First-principles data

When interstitial Ar in zinc-blende InSb in F-43m (with the pure elements as reservoirs) is calculated with DFT-HSE06 (remark: an unsure finite-size correction; a lower state may be missing; not checked against measurements), the formation energy with the Fermi level at midgap is 2.46 eV, the favoured charge state with the Fermi energy at the middle of the band gap is 0.00 e and the ΔE_f(q = 0) with the Fermi energy at the VBM is 2.46 eV. When P in an interstitial position (P_i) in zinc-blende cadmium telluride in F-43m (chemical potentials referenced to the elemental phases) is calculated with rev-vdW-DF2 with HSE06 band edges (remark: a lower state may be missing; not checked against measurements), the formation energy with the Fermi level at midgap is 2.38 eV and the favoured charge state with the Fermi energy at the middle of the band gap is 1 e. When an Ag-for-Ge substitution (Ag_Ge) in quartz-type germanium dioxide (chemical potentials referenced to the elemental phases) is calculated with r2SCAN with HSE06 band edges (remark: not checked against measurements), the formation energy with the Fermi level at midgap is 8.38 eV and the favoured charge state with the Fermi energy at the middle of the band gap is -1 e. When a Sc-for-Al substitution (Sc_Al) in monoclinic InAl7N8 in Cm (chemically ordered alloy, 2a site, 4 N neighbors, mean bond length 1.91 Å, elemental reservoirs) is calculated with DFT-HSE06 (remark: a hybrid suits this metal reservoir poorly; not checked against measurements), the formation energy with the Fermi level at midgap is -0.28 eV, the favoured charge state with the Fermi energy at the middle of the band gap is 0.00 e and the ΔE_f(q = 0) with the Fermi energy at the VBM is -0.28 eV. When a Sc-for-Y substitution (Sc_Y) in YAG (YAG) in Ia-3d (chemical potentials referenced to the elemental phases) is calculated with rev-vdW-DF2 with HSE06 band edges (remark: not checked against measurements), the formation energy with the Fermi level at midgap is 0.68 eV and the favoured charge state with the Fermi energy at the middle of the band gap is 0.00 e. We ran DFT-HSE06 on Pt in an interstitial position (Pt_i) in cubic InAl3P4 in P-43m (atomically ordered alloy, each species in equilibrium with its pure elemental phase) (remark: a lower state may be missing; a hybrid suits this metal reservoir poorly; not checked against measurements) and found that its formation energy with the Fermi level at midgap is 1.10 eV, its favoured charge state with the Fermi energy at the middle of the band gap is 0.00 e, its ΔE_f(q = +2) with the Fermi energy at the VBM is 0.39 eV, its ΔE_f(q = +1) with the Fermi energy at the VBM is 0.47 eV and its ΔE_f(q = 0) with the Fermi energy at the VBM is 1.10 eV. When Ni in an interstitial position (Ni_i) in luzonite Ga3AlAs4 in P-43m (atomically ordered alloy, each species in equilibrium with its pure elemental phase) is calculated with r2SCAN with HSE06 band edges (remark: a lower state may be missing; not checked against measurements), the formation energy with the Fermi level at midgap is 1.55 eV and the favoured charge state with the Fermi energy at the middle of the band gap is 0.00 e. When an Au-for-Ta substitution (Au_Ta) in anosovite-type tantalum(V) nitride (site 8f (6 N, ⟨d⟩ = 2.09 Å), chemical potentials of the pure elements) is calculated with DFT-HSE06 (remark: a hybrid suits this metal reservoir poorly; not checked against measurements), the formation energy with the Fermi level at midgap is 9.88 eV, the favoured charge state with the Fermi energy at the middle of the band gap is 0.00 e, the ΔE_f(q = 0) with the Fermi energy at the VBM is 9.88 eV, the ΔE_f(q = -2) with the Fermi energy at the VBM is 12.39 eV and the ΔE_f(q = -4) with the Fermi energy at the VBM is 15.46 eV. When a Cd-for-Y substitution (Cd_Y) in trigonal yttrium oxyfluoride (chemical potentials referenced to the elemental phases) is calculated with rev-vdW-DF2 with HSE06 band edges (remark: not checked against measurements), the formation energy with the Fermi level at midgap is 6.77 eV and the favoured charge state with the Fermi energy at the middle of the band gap is -1 e. We ran rev-vdW-DF2 with HSE06 band edges on Pt in an interstitial position (Pt_i) in tetragonal perovskite lead titanate (chemical potentials referenced to the elemental phases) (remark: a lower state may be missing; not checked against measurements) and found that its formation energy with the Fermi level at midgap is 2.88 eV and its favoured charge state with the Fermi energy at the middle of the band gap is 2 e. When a Ce-for-Hf substitution (Ce_Hf) in tetragonal hafnium silicate in I4_1/amd (chemical potentials referenced to the elemental phases) is calculated with rev-vdW-DF2 with HSE06 band edges (remark: not checked against measurements), the formation energy with the Fermi level at midgap is 1.33 eV and the favoured charge state with the Fermi energy at the middle of the band gap is 0.00 e. When an O-for-As substitution (O_As) in cubic Ga7AlAs8 in F-43m (ordered alloy, 16e, first shell of 1 Al and 3 Ga at 2.45 Å on average, atoms exchanged with elemental reservoirs) is calculated with rev-vdW-DF2 with HSE06 band edges (remark: not checked against measurements), the formation energy with the Fermi level at midgap is -1.21 eV and the favoured charge state with the Fermi energy at the middle of the band gap is 1 e. We ran r2SCAN+rVV10 with HSE06 band edges on Re on Bi's site in rhombohedral Bi2Se3 in R-3m (with the pure elements as reservoirs) (remark: not checked against measurements) and found that its formation energy with the Fermi level at midgap is 1.67 eV and its favoured charge state with the Fermi energy at the middle of the band gap is 1 e. We ran rev-vdW-DF2 with HSE06 band edges on a Li-for-Zn substitution (Li_Zn) in tetragonal MgZnSe2 in P-4m2 (atomically ordered alloy, each species in equilibrium with its pure elemental phase) (remark: not checked against measurements) and found that its formation energy with the Fermi level at midgap is -0.34 eV and its favoured charge state with the Fermi energy at the middle of the band gap is -1 e. When F in an interstitial position (F_i) in orthorhombic MgZnO2 in Pmc2_1 (atomically ordered alloy, each species in equilibrium with its pure elemental phase) is calculated with r2SCAN with HSE06 band edges (remark: a lower state may be missing; not checked against measurements), the formation energy with the Fermi level at midgap is -0.88 eV and the favoured charge state with the Fermi energy at the middle of the band gap is -1 e. We ran rev-vdW-DF2 with HSE06 band edges on an Er-for-Zn substitution (Er_Zn) in cubic zinc sulfide (chemical potentials referenced to the elemental phases) (remark: the guest's 4f shell is frozen; not checked against measurements) and found that its formation energy with the Fermi level at midgap is -1.48 eV and its favoured charge state with the Fermi energy at the middle of the band gap is 1 e.